Relaxed structures from a DFT study of these cases:
- a C dangling bond (backed by three Si) with added SH near the interface of Al2O3 on 4H-SiC(0001)
- a C dangling bond (backed by three Si) near the interface of Al2O3 on 4H-SiC(0001)

They can include metastable forms and reference structures, such as a clean host or a free molecule. Learned potentials proposed many of the starting structures, and made any amorphous part.

A periodic cell (Al50C75H4O81SSi75, charge +1, net moment 1 μB), relaxed in r2SCAN:
286
Lattice="11.0974 0 0 -0.4268 11.0892 0 0.2194 0.2714 24.2736" pbc="T T T"
C 8.185 0.84 0.106
C 10.329 3.137 0.152
C 7.314 3.801 0.16
C 4.294 4.52 0.215
C 6.485 6.729 0.212
C 0.471 8.278 0.2
C 5.595 9.708 0.224
C 0.087 0.171 0.262
C 5.18 1.595 0.347
C 1.431 5.323 0.34
C 3.473 7.647 0.34
C 8.706 8.98 0.254
C 2.615 10.596 0.345
C 2.213 2.417 0.438
C 9.5 6.035 0.461
Si 6.486 0.334 0.825
Si 8.602 2.573 0.763
Si 4.747 6.272 0.797
Si 6.885 8.478 0.809
Si 0.457 1.934 0.914
Si 5.611 3.343 0.855
Si 7.724 5.503 0.865
Si 1.762 7.106 0.895
Si 0.903 9.951 0.893
Si 8.965 10.75 0.893
Si 3.507 1.169 1.049
Si 10.794 4.764 0.989
Si 9.95 7.8 1.016
Si 3.945 9.313 0.98
Si 2.683 4.128 1.085
C 6.49 0.37 2.743
C 8.623 2.587 2.7
C 4.758 6.301 2.727
C 6.927 8.501 2.723
C 0.5 1.87 2.792
C 5.63 3.341 2.76
C 10.782 4.797 2.836
C 7.766 5.535 2.754
C 1.785 7.049 2.792
C 3.917 9.293 2.837
C 0.931 9.999 2.78
C 9.043 10.73 2.763
C 3.497 1.14 2.878
C 2.652 4.089 2.904
C 9.909 7.771 2.85
Si 1.778 0.628 3.44
Si 9.882 1.372 3.406
Si 6.917 2.099 3.374
Si 9.038 4.299 3.401
Si 6.047 5.063 3.394
Si 3.075 5.831 3.448
Si 8.182 7.264 3.409
Si 5.205 8.018 3.39
Si 2.212 8.768 3.442
Si 10.325 9.505 3.437
Si 7.324 10.225 3.396
Si 3.949 2.859 3.479
Si 0.943 3.572 3.485
Si 0.097 6.537 3.458
Si 4.369 10.99 3.458
C 1.781 0.614 5.32
C 9.89 1.357 5.298
C 6.91 2.092 5.278
C 3.932 2.84 5.347
C 0.936 3.564 5.349
C 9.04 4.304 5.293
C 6.05 5.058 5.289
C 3.07 5.806 5.329
C 0.085 6.525 5.331
C 8.183 7.265 5.296
C 5.202 8.008 5.289
C 2.21 8.75 5.325
C 10.323 9.495 5.314
C 7.334 10.218 5.287
C 4.354 10.972 5.331
Si 6.488 0.368 5.93
Si 8.607 2.583 5.929
Si 5.643 3.331 5.936
Si 7.759 5.54 5.925
Si 4.779 6.289 5.942
Si 9.891 7.762 5.934
Si 6.904 8.496 5.931
Si 3.924 9.24 5.947
Si 9.036 10.721 5.933
Si 3.494 1.108 5.951
Si 0.501 1.838 5.952
Si 2.647 4.071 5.96
Si 10.745 4.797 5.951
Si 1.788 7.024 5.963
Si 0.931 9.978 5.953
C 6.478 0.352 7.806
C 3.488 1.094 7.824
C 0.506 1.824 7.827
C 8.601 2.573 7.812
C 5.64 3.323 7.816
C 2.642 4.055 7.836
C 10.742 4.786 7.826
C 7.763 5.536 7.804
C 4.775 6.276 7.824
C 1.784 7.003 7.84
C 9.89 7.755 7.806
C 6.899 8.488 7.811
C 3.918 9.229 7.834
C 0.933 9.957 7.829
C 9.036 10.711 7.811
Si 8.171 0.842 8.445
Si 5.203 1.591 8.435
Si 10.31 3.051 8.442
Si 8.604 8.98 8.446
Si 2.216 2.325 8.459
Si 7.341 3.826 8.462
Si 4.355 4.548 8.454
Si 1.352 5.274 8.47
Si 9.465 6.034 8.451
Si 6.485 6.759 8.461
Si 3.492 7.502 8.473
Si 0.496 8.23 8.463
Si 5.628 9.718 8.47
Si 2.633 10.461 8.472
Si -0.348 11.182 8.456
C 8.15 0.823 10.335
C 5.198 1.592 10.302
C 10.297 3.022 10.314
C 4.351 4.532 10.346
C 9.477 6.034 10.319
C 6.486 6.745 10.339
C 0.497 8.206 10.349
C 8.596 8.974 10.318
C 10.751 11.156 10.34
C 2.22 2.319 10.359
C 7.347 3.831 10.371
C 1.346 5.245 10.368
C 3.479 7.491 10.369
C 5.62 9.708 10.37
C 2.627 10.461 10.373
Si 0.499 1.804 10.918
Si 8.586 2.539 10.899
Si 5.645 3.306 10.926
Si 2.644 4.041 10.946
Si 9.019 10.687 10.915
Si 6.438 0.348 10.982
Si 3.505 1.1 10.96
Si 10.707 4.756 10.952
Si 7.799 5.573 11.027
Si 4.786 6.264 10.963
Si 1.766 6.962 10.965
Si 9.873 7.752 10.962
Si 6.897 8.461 11.005
Si 3.915 9.216 10.972
Si 0.926 9.914 10.982
H 0.532 1.765 12.393
O 10.578 4.638 12.53
H 4.763 6.232 12.452
O 6.235 0.452 12.627
O 3.643 1.182 12.639
O 8.47 2.452 12.56
O 5.633 3.208 12.594
O 2.788 4.021 12.623
O 1.801 6.898 12.618
O 9.743 7.894 12.614
O 6.927 8.314 12.602
O 3.857 9.333 12.608
O 0.89 9.689 12.627
O 9.073 10.728 12.552
O 7.981 5.716 12.653
Al 4.059 2.903 13.532
Al 8.098 7.388 13.547
Al 4.284 10.879 13.481
Al 9.361 4.019 13.647
Al 6.904 2.282 13.717
Al 1.936 8.422 13.712
Al 10.126 9.398 13.7
Al 9.566 0.998 13.79
Al 2.541 5.346 13.954
O 10.338 2.561 14.168
O 10.447 11.055 14.457
O 7.962 0.984 14.621
O 5.12 1.893 14.624
O 7.724 3.705 14.569
O 8.677 8.866 14.634
O 2.675 10.049 14.604
O 3.945 4.335 14.711
O 2.836 7.01 14.71
O 0.409 8.682 14.782
Al 1.06 10.945 14.899
O 2.003 1.555 14.97
O 1.259 4.454 14.965
O 9.743 5.181 14.997
Al 0.704 2.705 15.115
O 7.602 6.755 15.209
O 5.116 10.473 15.152
Al 7.948 5.068 15.687
Al 6.679 11.151 15.803
Al 0.097 5.4 15.95
Al 3.774 9.556 16.035
Al 4.706 1.282 16.23
Al 8.086 8.317 16.2
Al 4.452 4.291 16.391
Al 2.822 7.085 16.464
O 0.95 6.784 16.599
Al 0.326 8.489 16.613
O 0.521 10.515 16.645
O 10.928 2.275 16.687
O 4.5 7.976 16.729
O 6.219 4.297 16.776
O 2.257 8.781 16.831
O 6.359 1.318 16.913
O 7.37 9.965 16.895
O 3.992 2.681 17.112
O 3.433 11.03 17.051
O 3.275 5.443 17.176
O 9.624 8.18 17.221
O 8.921 5.013 17.27
Al 0.2 0.797 17.558
O 0.342 4.592 17.584
O 7.223 7.417 17.627
Al 6.816 2.868 17.727
Al 10.015 3.496 17.773
Al 1.888 10.292 17.871
O 8.498 2.58 18.121
Al 5.588 7.782 18.097
Al 8.635 6.489 18.206
Al 1.906 5.038 18.279
O 1.796 0.93 18.412
Al 3.191 2.009 18.544
O 0.5 8.908 18.649
O 9.624 11.165 18.572
Al 7.122 10.248 18.687
O 5.51 9.439 18.863
Al 9.858 8.891 19.08
O 2.325 3.471 19.161
O 10.563 2.658 19.342
O 2.704 9.722 19.305
Al 9.135 1.396 19.436
O 6.025 3.38 19.358
O 5.202 6.52 19.387
O 7.387 0.718 19.549
O 4.489 1.126 19.509
O 7.806 5.525 19.518
O 1.879 6.319 19.477
O 9.764 7.004 19.519
O 8.135 9.156 19.607
Al 4.247 10.417 19.624
Al 6.195 5.078 19.848
Al 1.64 8.16 19.848
Al 0.968 2.901 20.164
Al 5.728 2.041 20.52
Al 8.937 6.036 20.751
Al 4.349 6.983 20.899
O 10.135 9.521 20.945
O 3.059 8.081 20.953
O 1.51 1.476 21.106
O 9.649 0.994 21.213
O 0.698 4.297 21.257
Al 1.738 5.886 21.315
O 3.58 5.439 21.352
O 0.731 7.402 21.361
Al 8.421 9.107 21.419
O 4.43 10.321 21.397
Al -0.182 11.203 21.468
O 4.342 2.644 21.634
O 9.002 4.38 21.68
O 6.368 5.119 21.714
O 8.131 7.303 21.691
O 1.218 9.928 21.731
O 7.075 2.195 21.806
O 5.612 7.848 21.804
O 7.166 10.254 21.994
Al 2.901 9.54 22.089
Al 2.988 1.562 22.161
Al 8.235 0.833 22.334
Al 0.059 8.706 22.438
Al 7.446 3.839 22.452
Al 10.568 4.079 22.542
Al 5.582 9.548 22.543
Al 6.712 6.737 22.557
Al 3.698 4.286 22.709
S 10.261 6.363 23.054
O 9.336 9.203 23.121
O 11.271 0.546 23.186
O 2.022 5.451 23.179
O 2.882 11.167 23.154
O 2.554 2.875 23.255
H 0.456 6.549 23.335
O 3.697 8.494 23.272
H 5.332 1.853 23.53

A periodic cell (Al50C75H4O81SSi75), relaxed in r2SCAN:
286
Lattice="11.0974 0 0 -0.4268 11.0892 0 0.2194 0.2714 24.2736" pbc="T T T"
C 8.172 0.811 0.098
C 10.328 3.087 0.143
C 7.304 3.771 0.168
C 4.276 4.494 0.223
C 6.467 6.691 0.217
C 0.461 8.269 0.234
C 5.585 9.67 0.21
C 0.054 0.066 0.271
C 5.171 1.564 0.341
C 1.414 5.298 0.346
C 3.446 7.615 0.348
C 8.66 8.922 0.266
C 2.206 2.388 0.444
C 2.608 10.555 0.368
C 9.48 5.997 0.461
Si 6.483 0.303 0.809
Si 0.459 1.842 0.844
Si 8.598 2.535 0.753
Si 5.597 3.314 0.848
Si 4.727 6.243 0.797
Si 6.878 8.435 0.807
Si 8.989 10.702 0.849
Si 7.71 5.471 0.869
Si 1.744 7.076 0.915
Si 0.904 9.945 0.941
Si 3.502 1.136 1.044
Si 10.784 4.729 0.974
Si 9.924 7.772 1.018
Si 3.936 9.282 0.969
Si 2.665 4.095 1.091
C 6.481 0.334 2.736
C 8.616 2.55 2.696
C 4.746 6.267 2.732
C 6.91 8.463 2.727
C 0.49 1.812 2.757
C 5.62 3.307 2.759
C 10.772 4.757 2.829
C 7.755 5.501 2.759
C 1.772 7.013 2.809
C 3.91 9.256 2.835
C 0.931 9.958 2.816
C 9.026 10.684 2.753
C 3.49 1.105 2.878
C 2.641 4.053 2.91
C 9.899 7.732 2.856
Si 1.769 0.593 3.44
Si 9.875 1.323 3.385
Si 6.909 2.064 3.364
Si 9.031 4.262 3.393
Si 6.036 5.03 3.391
Si 8.17 7.232 3.407
Si 5.195 7.986 3.389
Si 10.312 9.472 3.436
Si 7.322 10.19 3.385
Si 3.94 2.824 3.475
Si 0.928 3.521 3.463
Si 3.063 5.796 3.45
Si 0.085 6.498 3.459
Si 2.208 8.732 3.452
Si 4.363 10.955 3.451
C 1.774 0.585 5.324
C 9.884 1.324 5.289
C 6.903 2.06 5.276
C 3.926 2.808 5.347
C 0.926 3.527 5.338
C 9.032 4.272 5.291
C 6.042 5.026 5.29
C 3.062 5.772 5.334
C 0.075 6.491 5.335
C 8.174 7.234 5.298
C 5.193 7.976 5.294
C 2.205 8.717 5.335
C 10.313 9.463 5.317
C 7.324 10.187 5.286
C 4.346 10.94 5.33
Si 6.481 0.335 5.927
Si 3.487 1.077 5.949
Si 0.492 1.805 5.947
Si 8.601 2.55 5.92
Si 5.637 3.299 5.932
Si 10.737 4.763 5.945
Si 7.751 5.509 5.921
Si 4.772 6.257 5.941
Si 9.883 7.73 5.932
Si 6.896 8.466 5.929
Si 3.918 9.209 5.947
Si 9.026 10.689 5.927
Si 2.637 4.037 5.953
Si 1.78 6.991 5.963
Si 0.924 9.947 5.951
C 6.47 0.325 7.809
C 3.483 1.069 7.826
C 0.498 1.799 7.827
C 8.595 2.546 7.81
C 5.635 3.296 7.816
C 2.634 4.027 7.834
C 10.737 4.758 7.825
C 7.758 5.51 7.804
C 4.77 6.249 7.826
C 1.778 6.975 7.841
C 9.884 7.73 7.808
C 6.893 8.462 7.814
C 3.912 9.202 7.837
C 0.927 9.931 7.83
C 9.028 10.685 7.811
Si 8.164 0.816 8.445
Si 5.198 1.565 8.435
Si 10.303 3.024 8.44
Si 9.461 6.008 8.448
Si 8.598 8.956 8.445
Si 2.209 2.299 8.458
Si 7.336 3.801 8.459
Si 4.348 4.521 8.451
Si 1.347 5.247 8.468
Si 6.481 6.733 8.462
Si 3.486 7.474 8.47
Si 0.492 8.203 8.461
Si 5.622 9.69 8.471
Si 2.629 10.437 8.47
Si 10.742 11.157 8.451
C 8.142 0.803 10.339
C 5.194 1.571 10.304
C 10.29 3.003 10.316
C 4.347 4.509 10.344
C 9.475 6.016 10.318
C 6.484 6.723 10.344
C 0.497 8.183 10.349
C 8.593 8.955 10.32
C 10.745 11.136 10.335
C 2.215 2.299 10.364
C 7.343 3.812 10.372
C 1.344 5.223 10.368
C 3.474 7.465 10.367
C 5.612 9.681 10.375
C 2.626 10.442 10.373
Si 0.492 1.783 10.917
Si 8.578 2.52 10.902
Si 5.642 3.286 10.926
Si 10.706 4.739 10.947
Si 9.014 10.671 10.917
Si 6.428 0.322 10.987
Si 3.503 1.084 10.966
Si 2.641 4.022 10.951
Si 7.801 5.555 11.031
Si 4.783 6.24 10.96
Si 1.764 6.939 10.97
Si 9.873 7.735 10.962
Si 6.895 8.441 11.007
Si 3.904 9.188 10.97
Si 0.922 9.896 10.97
H 0.518 1.744 12.392
O 10.59 4.641 12.526
H 4.757 6.21 12.45
O 6.212 0.403 12.624
O 3.646 1.173 12.644
O 8.462 2.449 12.565
O 5.632 3.204 12.596
O 2.79 4.021 12.628
O 1.818 6.882 12.627
O 9.754 7.892 12.615
O 6.934 8.299 12.605
O 3.816 9.287 12.614
O 0.89 9.68 12.613
O 9.074 10.73 12.553
O 8.002 5.705 12.658
Al 4.051 2.913 13.547
Al 4.269 10.849 13.482
Al 9.363 4.06 13.65
Al 8.121 7.4 13.553
Al 6.909 2.321 13.743
Al 1.975 8.453 13.699
Al 10.16 9.416 13.694
Al 9.572 1.023 13.778
Al 2.55 5.389 13.947
O 10.335 2.592 14.167
O 10.474 11.09 14.43
O 7.965 1.007 14.617
O 5.142 1.935 14.635
O 7.736 3.738 14.579
O 8.712 8.879 14.634
O 2.697 10.108 14.587
O 3.951 4.371 14.716
O 2.863 7.054 14.716
O 0.439 8.718 14.779
O 2.019 1.623 14.94
Al 1.082 11.007 14.899
O 1.264 4.507 14.957
O 9.758 5.219 14.996
Al 0.708 2.76 15.104
O 5.142 10.471 15.14
O 7.612 6.785 15.214
Al 7.957 5.103 15.702
Al 6.685 11.172 15.802
Al 0.112 5.451 15.957
Al 3.79 9.602 16.04
Al 4.722 1.348 16.241
Al 8.119 8.347 16.208
Al 4.457 4.351 16.402
Al 2.835 7.139 16.476
O 0.967 6.835 16.604
Al 0.354 8.543 16.61
O 0.542 10.587 16.637
O 10.952 2.331 16.683
O 6.234 4.338 16.78
O 4.513 8.026 16.758
O 2.265 8.841 16.802
O 6.377 1.353 16.912
O 7.406 9.998 16.889
O 3.437 11.095 17.009
O 4.013 2.74 17.124
O 3.284 5.502 17.198
O 9.662 8.235 17.227
O 8.947 5.067 17.268
Al 0.228 0.863 17.571
O 0.364 4.648 17.589
O 7.253 7.447 17.639
Al 6.825 2.903 17.739
Al 10.037 3.554 17.772
Al 1.913 10.348 17.863
O 8.513 2.645 18.116
Al 5.615 7.826 18.119
Al 8.655 6.516 18.239
Al 1.907 5.133 18.325
O 1.823 0.987 18.422
Al 3.213 2.07 18.56
O 9.654 11.248 18.592
O 0.528 9.011 18.669
Al 7.184 10.286 18.688
O 5.571 9.485 18.874
Al 9.896 8.91 19.087
O 2.344 3.532 19.166
O 2.79 9.776 19.239
O 10.585 2.72 19.331
Al 9.149 1.471 19.437
O 6.034 3.423 19.366
O 5.25 6.552 19.405
O 7.447 0.75 19.536
O 4.525 1.168 19.493
O 7.867 5.526 19.54
O 1.837 6.399 19.527
O 9.796 7.045 19.535
O 8.186 9.184 19.604
Al 4.304 10.458 19.637
Al 6.244 5.116 19.864
Al 1.622 8.399 20.001
Al 0.983 2.977 20.163
Al 5.695 2.109 20.548
Al 8.99 6.068 20.793
Al 4.365 7.002 20.91
O 3.131 8.144 20.912
O 10.143 9.626 20.97
O 1.477 1.546 21.13
O 9.67 1.125 21.244
O 0.697 4.352 21.252
Al 1.71 5.986 21.334
O 3.566 5.486 21.371
Al 8.456 9.104 21.432
O 1.349 9.901 21.445
O 4.483 10.373 21.416
Al -0.21 11.302 21.401
O 0.725 7.513 21.46
O 4.306 2.649 21.626
O 8.084 7.323 21.631
O 9.015 4.389 21.706
O 6.376 5.136 21.719
O 7.059 2.222 21.803
O 5.61 7.885 21.837
O 7.224 10.292 21.975
Al 2.962 9.547 22.102
Al 2.973 1.552 22.174
Al 8.241 0.877 22.333
Al 7.452 3.859 22.464
Al 0.088 8.971 22.511
Al 5.66 9.591 22.519
Al 10.6 4.079 22.555
Al 6.715 6.755 22.56
Al 3.625 4.331 22.729
S 10.255 6.295 23.053
O 9.298 9.033 23.126
O -0.112 11.082 23.13
O 2.005 5.443 23.187
O 2.83 11.131 23.151
O 2.543 2.869 23.257
H 0.317 6.913 23.337
O 3.585 8.381 23.265
H 5.32 1.833 23.524

A periodic cell (Al50C75H4O81SSi75, charge +1, net moment 1 μB), relaxed in HSE06:
286
Lattice="11.0974 0 0 -0.4268 11.0892 0 0.2194 0.2714 24.2736" pbc="T T T"
C 8.192 0.866 0.122
C 0.112 0.213 0.246
C 10.325 3.192 0.192
C 7.319 3.827 0.171
C 4.301 4.538 0.19
C 6.482 6.753 0.22
C 0.458 8.312 0.209
C 5.591 9.724 0.235
C 1.332 5.317 0.319
C 3.466 7.661 0.337
C 8.703 9.019 0.255
C 2.619 10.613 0.333
C 5.189 1.617 0.35
C 2.239 2.435 0.386
C 9.465 6.084 0.516
Si 6.489 0.352 0.836
Si 8.612 2.609 0.778
Si 4.747 6.294 0.796
Si 6.887 8.504 0.818
Si 0.468 1.992 0.901
Si 5.62 3.366 0.865
Si 7.71 5.53 0.895
Si 1.741 7.113 0.861
Si 0.911 9.976 0.897
Si 8.951 10.775 0.915
Si 3.51 1.188 1.044
Si 2.661 4.158 1.021
Si 9.938 7.844 1.043
Si 3.939 9.332 0.986
Si 10.745 4.809 1.066
C 6.492 0.394 2.747
C 8.622 2.616 2.71
C 4.756 6.324 2.722
C 6.928 8.527 2.728
C 0.512 1.903 2.78
C 5.629 3.369 2.762
C 7.756 5.562 2.776
C 1.777 7.061 2.767
C 3.915 9.316 2.838
C 0.933 10.028 2.779
C 9.051 10.763 2.771
C 3.5 1.164 2.872
C 2.647 4.119 2.862
C 10.76 4.83 2.888
C 9.907 7.81 2.871
Si 1.783 0.658 3.435
Si 9.891 1.409 3.405
Si 6.917 2.126 3.376
Si 9.025 4.327 3.427
Si 6.041 5.092 3.401
Si 3.071 5.854 3.432
Si 8.18 7.294 3.419
Si 5.204 8.044 3.388
Si 2.211 8.788 3.431
Si 10.33 9.539 3.446
Si 7.327 10.253 3.398
Si 3.942 2.891 3.463
Si 0.946 3.605 3.482
Si 0.095 6.57 3.47
Si 4.369 11.016 3.456
C 1.785 0.645 5.314
C 9.898 1.393 5.293
C 6.913 2.127 5.275
C 3.931 2.874 5.335
C 0.943 3.596 5.346
C 9.038 4.337 5.308
C 6.048 5.092 5.292
C 3.07 5.837 5.317
C 0.091 6.562 5.338
C 8.187 7.297 5.3
C 5.204 8.04 5.285
C 2.212 8.778 5.317
C 10.329 9.53 5.317
C 7.341 10.252 5.284
C 4.357 11.004 5.326
Si 6.493 0.402 5.921
Si 3.497 1.14 5.942
Si 0.509 1.87 5.947
Si 8.61 2.616 5.926
Si 5.643 3.365 5.928
Si 10.75 4.832 5.949
Si 7.758 5.574 5.928
Si 4.777 6.323 5.939
Si 9.896 7.796 5.935
Si 6.908 8.529 5.924
Si 3.927 9.272 5.94
Si 0.938 10.009 5.948
Si 9.044 10.755 5.927
Si 2.651 4.106 5.954
Si 1.794 7.057 5.966
C 6.489 0.394 7.793
C 3.494 1.13 7.817
C 0.514 1.859 7.821
C 8.61 2.611 7.804
C 5.644 3.362 7.807
C 2.649 4.095 7.83
C 10.752 4.825 7.822
C 7.768 5.574 7.802
C 4.776 6.317 7.821
C 1.795 7.044 7.845
C 9.896 7.791 7.804
C 6.906 8.527 7.799
C 3.925 9.27 7.828
C 0.941 9.993 7.821
C 9.047 10.746 7.803
Si 8.187 0.88 8.425
Si 5.211 1.63 8.416
Si 2.224 2.366 8.447
Si 10.322 3.09 8.428
Si 4.361 4.588 8.45
Si 9.472 6.069 8.446
Si 6.489 6.8 8.448
Si 8.61 9.016 8.435
Si 0.09 0.127 8.45
Si 7.347 3.863 8.451
Si 1.361 5.314 8.471
Si 3.503 7.551 8.481
Si 0.501 8.27 8.46
Si 5.64 9.761 8.451
Si 2.637 10.496 8.47
C 8.18 0.868 10.308
C 5.21 1.633 10.281
C 2.231 2.365 10.344
C 10.316 3.064 10.295
C 4.362 4.576 10.343
C 9.483 6.067 10.315
C 6.491 6.789 10.317
C 0.496 8.248 10.342
C 8.604 9.011 10.305
C 5.649 9.766 10.34
C -0.333 11.192 10.336
C 7.358 3.867 10.358
C 1.358 5.292 10.373
C 3.497 7.559 10.383
C 2.625 10.5 10.373
Si 6.476 0.407 10.931
Si 3.514 1.14 10.928
Si 0.512 1.843 10.9
Si 8.61 2.582 10.872
Si 5.658 3.346 10.913
Si 2.656 4.084 10.939
Si 10.715 4.792 10.948
Si 9.035 10.72 10.899
Si 7.797 5.614 11.009
Si 4.796 6.315 10.955
Si 1.776 7.023 10.958
Si 9.872 7.785 10.951
Si 6.903 8.503 10.982
Si 3.952 9.303 10.981
Si 0.925 9.942 11.006
H 0.55 1.808 12.373
H 4.788 6.273 12.442
O 8.51 2.483 12.534
O 10.569 4.639 12.524
O 9.08 10.737 12.537
O 6.349 0.584 12.586
O 3.671 1.239 12.599
O 5.662 3.231 12.586
O 2.813 4.037 12.622
O 7.939 5.761 12.629
O 1.775 6.97 12.594
O 9.711 7.905 12.602
O 6.913 8.349 12.576
O 4.013 9.539 12.585
O 0.847 9.689 12.653
Al 4.425 11.043 13.449
Al 4.099 2.89 13.491
Al 8.054 7.392 13.523
Al 6.964 2.254 13.641
Al 9.406 3.945 13.644
Al 10.073 9.363 13.707
Al 9.582 0.942 13.807
Al 1.798 8.338 13.778
Al 2.553 5.225 14.029
O 10.37 2.492 14.157
O 7.75 3.669 14.548
O 10.416 10.984 14.497
O 7.973 0.958 14.615
O 5.087 1.769 14.558
O 8.603 8.864 14.63
O 2.58 9.863 14.627
O 3.96 4.244 14.733
O 2.763 6.887 14.731
O 0.3 8.575 14.811
Al 1.036 10.845 14.908
O 1.987 1.44 14.994
O 1.269 4.346 15.009
O 9.778 5.09 15.01
Al 0.712 2.602 15.14
O 5.091 10.465 15.149
O 7.637 6.714 15.204
Al 8.002 5.031 15.658
Al 6.683 11.115 15.791
Al 0.109 5.309 15.986
Al 3.739 9.479 15.993
Al 4.703 1.186 16.201
Al 8.07 8.272 16.202
Al 4.449 4.211 16.416
Al 2.798 7.009 16.483
O 0.928 6.704 16.639
Al 0.298 8.412 16.648
O 10.917 2.202 16.693
O 4.481 7.908 16.72
O 0.5 10.43 16.664
O 6.207 4.237 16.769
O 6.358 1.28 16.887
O 2.235 8.69 16.861
O 7.342 9.927 16.902
O 3.416 10.945 17.032
O 3.994 2.589 17.091
O 3.268 5.366 17.19
O 9.594 8.124 17.233
O 8.921 4.963 17.275
Al 0.193 0.727 17.571
O 0.347 4.512 17.623
O 7.2 7.366 17.634
Al 6.825 2.827 17.699
Al 10.015 3.422 17.785
Al 1.881 10.216 17.866
O 8.497 2.514 18.131
Al 5.561 7.718 18.102
Al 8.629 6.447 18.21
Al 1.912 4.967 18.313
O 1.795 0.857 18.413
Al 3.204 1.924 18.531
O 9.597 11.095 18.565
O 0.481 8.833 18.667
Al 7.088 10.204 18.689
O 5.489 9.377 18.867
Al 9.838 8.854 19.097
O 2.35 3.388 19.156
O 10.576 2.55 19.328
O 6.059 3.327 19.338
O 2.679 9.663 19.316
Al 9.143 1.333 19.445
O 5.186 6.448 19.422
O 4.509 1.06 19.496
O 7.822 5.479 19.539
O 1.925 6.257 19.508
O 9.747 6.982 19.523
O 7.327 0.698 19.567
O 8.118 9.151 19.625
Al 4.223 10.351 19.627
Al 6.217 5.019 19.856
Al 1.633 8.091 19.862
Al 0.973 2.836 20.15
Al 5.884 1.914 20.437
Al 8.951 6.017 20.769
Al 4.335 6.935 20.938
O 3.052 8.044 20.973
O 10.134 9.467 20.958
O 1.536 1.439 21.125
O 0.699 4.275 21.14
O 9.654 0.901 21.203
Al 1.724 5.815 21.343
O 0.738 7.353 21.389
Al 8.407 9.1 21.437
O 4.416 10.282 21.396
O 3.546 5.432 21.53
Al -0.176 11.167 21.48
O 4.461 2.566 21.604
O 9.112 4.446 21.748
O 6.364 5.054 21.733
O 8.111 7.29 21.683
O 7.177 2.193 21.786
O 5.597 7.807 21.824
O 1.204 9.91 21.759
O 7.143 10.244 22.005
Al 3.048 1.521 22.133
Al 2.89 9.513 22.091
Al 8.265 0.807 22.362
Al 0.042 8.685 22.441
Al 7.567 3.832 22.456
Al 4.011 4.1 22.632
Al 10.822 4.269 22.645
Al 6.713 6.708 22.569
Al 5.561 9.519 22.564
S 10.193 6.478 23.116
O 9.316 9.26 23.136
O 11.254 0.564 23.202
O 2.697 2.861 23.226
O 1.494 5.207 23.178
O 2.894 11.148 23.154
O 3.716 8.511 23.286
H 0.354 6.772 23.44
H 5.367 1.857 23.532
